Simulation summary

Tetraisopropoxohafnium adsorbed on a full inhibitor layer of acetic acid (bound by AcOH + OH* → C2H3O2* + H2O; 6.7 per nm²) on amorphous HfO$_{2}$ with 6.7 OH/nm² (1.19 nm² surface unit cell) was studied in ωB97M-V//r²SCAN+rVV10 (remark: not checked against measurements; crowded by its periodic images; one patch of a glass that a learned potential made), where its ΔE$_{ads}$ for the molecularly adsorbed state (negative = stable) equals -1.19 eV.
The reaction [C4H9S]* + Hf(NMe2)4 → NMe2* + [C4H9S]Hf(NMe2)3 (Hf(NMe2)4 = tetrakis(dimethylamido)hafnium) at a full inhibitor layer of butanethiol (bound by BuSH → C4H9S* + ½ H2; 5.3 per nm²) on (2×1)-O/W(110) with 1/2 ML of O at 3-fold sites (surface cell area 1.70 nm², p = 10 Pa) was studied in transition-state theory on r²SCAN+rVV10 (remark: not checked against measurements; an inhibitor lifts off the surface, over an unknown barrier; from a constrained structure, not a true saddle; with estimated vibrations), where its lg(A/s⁻¹) for the forward reaction of the adsorbed reactant, T = 250 °C equals 8.1 and its lg(k/s⁻¹) for the reaction starting from the adsorbed state, 250 °C equals -51.8.
Within r²SCAN+rVV10, a full inhibitor layer of CF3C2H4SH (bound by CF3C2H4SH → C3H4SF3* + ½ H2) on Cu (111), bare (1.48 nm² supercell, coverage of 6.1 molecules/nm²) is found to have a Φ of 5.44 eV.
Within transition-state theory on HSE06-D3(BJ)//r²SCAN+rVV10, the reaction C10H23OSi* + H2 → C10H24OSi + H* at a full inhibitor layer of (dimethylamino)dimethyl(octyl)silane (bound by SiMe2(nOct)(NMe2) + H* → SiC10H23* + C2H7N; 2.7 per nm²) on amorphous Al$_{2}$O$_{3}$ with 7.2 OH/nm² (surface cell area 1.11 nm², p = 10 Pa) (remark: r2SCAN+rVV10 missed its lab check on layers' densities and losses; crowded by its periodic images; includes a surface proton's move; one patch of a glass that a learned potential made; the loss may only thin the layer; the slab has a lower form) is found to have a log10 of the net rate per site in s⁻¹ at 150 °C, for this reaction in the absence of competing ones of -19.7, a log10 of the net rate per site in s⁻¹ at 250 °C, for this reaction in the absence of competing ones of -14.0, a log10 of the net rate per site in s⁻¹ at 350 °C, for this reaction in the absence of competing ones of -11.1 and a log10 of the net rate per site in s⁻¹ at 450 °C, for this reaction in the absence of competing ones of -9.2.
The reaction F* + MoOCl4 → Cl* + MoOFCl3 on non-crystalline SiO$_{2}$ with an areal fluorine density of 4.1 atoms nm⁻² (1.45 nm² surface unit cell) was studied in rev-vdW-DF2//r²SCAN+rVV10 (remark: not checked against measurements; one patch of a glass that a learned potential made; the slab has a lower form), where its ΔE$_{rxn}$ (separated reactants → adsorbed products) equals 0.11 eV, its overall reaction energy, separated reactants to separated products equals 0.41 eV and its energy of desorption of the volatile product equals 0.29 eV.
Bis(cyclopentadienyl)cobalt adsorbed on a full inhibitor layer of butanethiol (bound by BuSH → C4H9S* + ½ H2; 5.7 per nm²), less one molecule per cell, on Ru (0001), bare (1.57 nm² surface unit cell) was studied in optB88-vdW//r²SCAN+rVV10 (remark: not checked against measurements), where its ΔE$_{ads}$ for the molecularly adsorbed state (negative = stable) equals -0.67 eV.
The reaction [C6H6N]* + Ru(cymene)(chd) → [C6H6N]Ru(cymene)* + chd (Ru(cymene)(chd) = (1,3-cyclohexadiene)(p-cymene)ruthenium) at a full inhibitor layer of aniline (bound by aniline → C6H6N* + ½ H2; 4.5 per nm²), less one molecule per cell, on bare TiN(100) (1.78 nm² cell) was studied in rev-vdW-DF2//r²SCAN+rVV10 (remark: not checked against measurements; a spectator ligand has slipped on or left its metal; an unconfirmed saddle; its electronic state is in doubt), where its activation energy E$_{a}$ referenced to the adsorbed state equals 2.80 eV.
Within ωB97M-V//r²SCAN+rVV10, the reaction Ru(EtCp)* + H2 → RuH(EtCp)* + H* (with that H on an atom that held the fragment) on amorphous Si3N4 with 4.3 NH2 and 4.3 NH per nm², carrying the product of N-H* + Ru(EtCp)(NC4H4) → N-Ru(EtCp)* + pyrrole (1.16 nm² cell) (remark: not checked against measurements; its edge-sharing tetrahedra may be unusually reactive; one patch of a glass that a learned potential made; the precursor's own reaction is doubtful; the slab has a lower form) is found to have a ΔE$_{rxn}$ (separated reactants → adsorbed products) of -0.41 eV.
Within r²SCAN+rVV10, tetrakis(dimethylamido)hafnium adsorbed on a full inhibitor layer of butanethiol (bound by BuSH → C4H9S* + ½ H2; 5.0 per nm²) on Mo(110), with half a layer of O in threefold hollows (2×1) (1.82 nm² cell) (remark: not checked against measurements) is found to have a ΔE$_{ads}$ for the molecularly adsorbed state (negative = stable) of -0.72 eV.
The reaction Ru(PhEt)* + H2 → RuH(PhEt)* + H* (with that H on an atom that held the fragment) on amorphous MoO3 with 4.1 OH per nm² (a model of molybdenum's native oxide), carrying the product of Ru(PhEt)(Et-chd) → Ru(PhEt)* + Et-chd (surface cell area 1.46 nm², p = 10 Pa) was studied in transition-state theory on r²SCAN+rVV10 (remark: not checked against measurements; a lower path may exist; a structure isn't fully relaxed; from a constrained structure, not a true saddle; includes a rearrangement of the surface; its electronic state is in doubt; one patch of a glass that a learned potential made; the precursor's own reaction is doubtful; the product can fall back, so it assumes a further step that takes 1 s; with estimated vibrations), where its log10 of the net rate per site in s⁻¹ at 150 °C, for this reaction in the absence of competing ones equals -9.7, its log10 of the net rate per site in s⁻¹ at 250 °C, for this reaction in the absence of competing ones equals -9.8, its log10 of the net rate per site in s⁻¹ at 350 °C, for this reaction in the absence of competing ones equals -9.8 and its log10 of the net rate per site in s⁻¹ at 450 °C, for this reaction in the absence of competing ones equals -9.9.
The reaction O-H* + Ru(tmm)(CO)3 → O-Ru(CO)3(tmm·H)* (Ru(tmm)(CO)3 = tricarbonyl(trimethylenemethane)ruthenium) at a full inhibitor layer of acetylacetone (enol) (bound by Hacac + OH* → C5H7O2* + H2O; 2.5 per nm²) on OH-terminated disordered RuO$_{2}$ layer on Ru(0001) at 3.8 OH/nm², modelling native ruthenium oxide (1.57 nm² surface unit cell) was studied in optB88-vdW//r²SCAN+rVV10 (remark: not checked against measurements; its electronic state is in doubt; one patch of a glass that a learned potential made), where its energy of the transition state with respect to the separated reactants equals 0.87 eV, its activation energy E$_{a}$ referenced to the adsorbed state equals 2.04 eV, its shift of the transition-state energy by the inhibitor, inhibited less uninhibited surface, each at its best site equals 1.06 eV and its ΔE$_{rxn}$ (separated reactants → adsorbed products) equals -0.04 eV.
The reaction Si3H8 → SiH(SiH3)2* + H* on (2×1)-reconstructed Si$_{0.5}$Ge$_{0.5}$(100) with each dimer atom capped by one Cl (1.22 nm² surface unit cell) was studied in r²SCAN+rVV10 (remark: not checked against measurements; one random arrangement of the alloy), where its ΔE$_{rxn}$ (separated reactants → adsorbed products) equals 0.17 eV.
The reaction HfCl4 → HfCl3* + Cl* at a full inhibitor layer of pyridine (bound by pyridine → C5H4N* + ½ H2; 4.2 per nm²), less one molecule per cell, on Pt (111), bare (surface cell area 1.67 nm², p = 10 Pa) was studied in transition-state theory on optB88-vdW//r²SCAN+rVV10 (remark: not checked against measurements; from a constrained structure, not a true saddle; the inhibitors move aside, over an unknown barrier; the top may be a constrained point on the way into the layer; with estimated vibrations), where its Arrhenius parameter E$_{a}$ for the rate constant from the adsorbed state at 250 °C equals 0.51 eV, its lg(k/s⁻¹) for the reaction starting from the adsorbed state, 250 °C equals 8.6, its log10 of the reverse rate constant in s⁻¹ at 250 °C equals 5.9 and its log10 of the forward turnover frequency in s⁻¹ at 250 °C, neglecting the reverse reaction equals 3.6.
The reaction C2H5O* → C2H4O + H* at a full inhibitor layer of ethanol (bound by EtOH + OH* → C2H5O* + H2O; 5.7 per nm²) on wurtzite-structure (B4) CoO(0001) with 5.7 bridging OH per nm², standing in for the native oxide of cobalt (1.40 nm² surface unit cell) was studied in transition-state theory on r²SCAN+rVV10 (remark: this method missed its lab check on layers' densities and losses; with estimated vibrations), where its −k$_{B}$ d ln k$_{des}$/d(1/T) of the gaseous product at 250 °C equals 0.86 eV, its log10 of the pre-exponential factor for product desorption in s⁻¹ at 250 °C equals 16.9 and its 250 °C desorption rate constant of the gaseous product, as log10(k/s⁻¹) equals 8.6.
Within optB88-vdW//r²SCAN+rVV10, MoO2Cl2 adsorbed on a full inhibitor layer of aniline (bound by aniline → aniline*; 1.3 per nm²), less one molecule per cell, on Ir (111), bare (1.59 nm² surface unit cell) (remark: not checked against measurements; a better pose may have been missed) is found to have a ΔE$_{ads}$ for the molecularly adsorbed state (negative = stable) of -2.09 eV.
Within rev-vdW-DF2//r²SCAN+rVV10, H2 adsorbed on amorphous WO$_{3}$ with 4.1 OH/nm² (native-oxide model for W) after O-H* + MoCl$_{5}$ → O-MoCl$_{4}$* + HCl (1.46 nm² surface unit cell) (remark: not checked against measurements; one patch of a glass that a learned potential made; the precursor's own reaction is doubtful) is found to have a ΔE$_{ads}$ for the molecularly adsorbed state (negative = stable) of -0.03 eV.
Within transition-state theory on r²SCAN+rVV10, the reaction Ru(EtCp)2 → Ru(EtCp)* + EtCp* (Ru(EtCp)2 = bis(ethylcyclopentadienyl)ruthenium) at a full inhibitor layer of butanethiol (bound by BuSH → C4H9S* + ½ H2; 7.0 per nm²), less one molecule per cell, on bare Rh(111) (0.99 nm² cell, gas at 10 Pa) (remark: not checked against measurements; a surface atom is drawn up, over an unknown barrier; from a constrained structure, not a true saddle; r2SCAN+rVV10's magnetism here may be an artefact; the final products' energy is unknown; the reference layer relaxed to a lower form; with estimated vibrations) is found to have a log10 of the net rate per site in s⁻¹ at 150 °C, for this reaction in the absence of competing ones of -60.6, a log10 of the net rate per site in s⁻¹ at 250 °C, for this reaction in the absence of competing ones of -49.3 and a log10 of the net rate per site in s⁻¹ at 350 °C, for this reaction in the absence of competing ones of -41.6.